First-principles data

EV93 gives Mg2YSbO6 (R-3) (on the lattice of Mg2BiSbO6) a calculated smallest direct gap of 4.162 eV.